crystal & space group & method & remark & result \\
\hline
Al3 As2 Cu1 Se2 & P-4m2 & HSE06 + spin-orbit coupling & - & intrinsic conductivity per unit relaxation time (σ/τ) at T = 900 K 4.4e-05 ×10¹⁸ per Ω m s \\
Ba1 N3 Ni1 & C2/m & HSE06 + spin-orbit coupling & - & intrinsic conductivity per unit relaxation time (σ/τ) along the best-conducting principal axis at T = 900 K 0.00056 ×10¹⁸ per Ω m s; undoped electrical conductivity over relaxation time along the second principal axis at 900 K 0.00037 ×10¹⁸ per Ω m s; undoped electrical conductivity normalised by relaxation time τ (third principal axis, 900 K) 0.00028 ×10¹⁸ per Ω m s \\
2H-molybdenum(IV) selenide & - & HSE06 + spin-orbit coupling & - & intrinsic conductivity per unit relaxation time (σ/τ) at T = 600 K 1.5e-05 ×10¹⁸ per Ω m s \\
Sr4ZrN4 & P-1 & r²SCAN + spin-orbit coupling & The undoped crystal's own electrons and holes change the coefficient by 10 μV/K or more up to 10¹⁸ per cm³ at 900 K, and the second set's often at heavier doping and lower temperature too. Those values hang on the gap, and on giving electrons and holes the same relaxation time. r2SCAN usually makes a gap too narrow. HSE06 gives these bands a gap of 1.76 eV & intrinsic conductivity per unit relaxation time (σ/τ) along the best-conducting principal axis at T = 600 K 3.9e-05 ×10¹⁸ per Ω m s; undoped electrical conductivity over relaxation time along the second principal axis at 600 K 3.2e-05 ×10¹⁸ per Ω m s; undoped electrical conductivity normalised by relaxation time τ (third principal axis, 600 K) 2.5e-05 ×10¹⁸ per Ω m s \\
C14H16N2O8Zn & P-1 & r²SCAN + spin-orbit coupling & - & intrinsic conductivity per unit relaxation time (σ/τ) along the best-conducting principal axis at T = 900 K 8.4e-05 ×10¹⁸ per Ω m s; undoped electrical conductivity over relaxation time along the second principal axis at 900 K 2.3e-05 ×10¹⁸ per Ω m s; undoped electrical conductivity normalised by relaxation time τ (third principal axis, 900 K) 7.8e-06 ×10¹⁸ per Ω m s \\
Bi2 Fe1 Pd1 Zr2 & I-42d & HSE06 + spin-orbit coupling & - & intrinsic conductivity per unit relaxation time (σ/τ) at T = 600 K 0.00063 ×10¹⁸ per Ω m s; intrinsic conductivity per unit relaxation time (σ/τ) at T = 900 K 0.030 ×10¹⁸ per Ω m s \\
ordered GeTe0.5Se0.5 & R-3m & HSE06 + spin-orbit coupling & - & intrinsic conductivity per unit relaxation time (σ/τ) at T = 300 K 0.00038 ×10¹⁸ per Ω m s; intrinsic conductivity per unit relaxation time (σ/τ) at T = 600 K 0.11 ×10¹⁸ per Ω m s; intrinsic conductivity per unit relaxation time (σ/τ) at T = 900 K 1.1 ×10¹⁸ per Ω m s \\
Ca3C3Se & P-6m2 & HSE06 + spin-orbit coupling & - & undoped electrical conductivity over relaxation time along the a axis at 900 K 6.7e-05 ×10¹⁸ per Ω m s; intrinsic c-axis conductivity normalised by the relaxation time τ at 900 K 0.00012 ×10¹⁸ per Ω m s \\
Nb2 O4 Sr1 & Pbcm & r²SCAN + spin-orbit coupling & - & undoped electrical conductivity over relaxation time along the a axis at 600 K 1.8e-05 ×10¹⁸ per Ω m s; relaxation-time-normalized electrical conductivity of the undoped crystal parallel to the b axis at 600 K 1.7e-05 ×10¹⁸ per Ω m s; intrinsic c-axis conductivity normalised by the relaxation time τ at 600 K 1.8e-05 ×10¹⁸ per Ω m s \\
Ca3 Sn1 Te4 & P4/mmm & r²SCAN + spin-orbit coupling & The undoped crystal's own electrons and holes change the coefficient by 10 μV/K or more up to 10¹⁸ per cm³ at 900 K, and the second set's often at heavier doping and lower temperature too. Those values hang on the gap, and on giving electrons and holes the same relaxation time. r2SCAN usually makes a gap too narrow. HSE06 gives these bands a gap of 0.86 eV & intrinsic conductivity per unit relaxation time (σ/τ) at T = 300 K 9.4e-06 ×10¹⁸ per Ω m s \\
Mg1 O6 Pd2 Pt1 & Cmmm & HSE06 + spin-orbit coupling & - & intrinsic c-axis conductivity normalised by the relaxation time τ at 300 K 0.0084 ×10¹⁸ per Ω m s; intrinsic c-axis conductivity normalised by the relaxation time τ at 600 K 0.77 ×10¹⁸ per Ω m s; intrinsic c-axis conductivity normalised by the relaxation time τ at 900 K 5.2 ×10¹⁸ per Ω m s \\
tin(II) oxide carbodiimide (Sn2O(CN2)) & Pccn & HSE06 + spin-orbit coupling & - & intrinsic conductivity per unit relaxation time (σ/τ) at T = 900 K 2.2e-05 ×10¹⁸ per Ω m s \\
Ag4 Se4 Ti1 & I-42m & HSE06 + spin-orbit coupling & - & intrinsic conductivity per unit relaxation time (σ/τ) at T = 900 K 7e-05 ×10¹⁸ per Ω m s \\
Ba5 O2 P2 & Ima2 & HSE06 + spin-orbit coupling & - & undoped electrical conductivity over relaxation time along the a axis at 900 K 8.8e-05 ×10¹⁸ per Ω m s; relaxation-time-normalized electrical conductivity of the undoped crystal parallel to the b axis at 900 K 5.7e-05 ×10¹⁸ per Ω m s; intrinsic c-axis conductivity normalised by the relaxation time τ at 900 K 7.7e-05 ×10¹⁸ per Ω m s \\
C8H5N4NaO4 & P-1 & r²SCAN + spin-orbit coupling & The holes are so heavy that they may hop rather than move in bands, which the calculation assumes & undoped electrical conductivity normalised by relaxation time τ (third principal axis, 900 K) 2.2e-06 ×10¹⁸ per Ω m s \\
C6H4Cu2N4S2 & P21/c & HSE06 + spin-orbit coupling & - & intrinsic conductivity per unit relaxation time (σ/τ) at T = 900 K 3.5e-05 ×10¹⁸ per Ω m s \\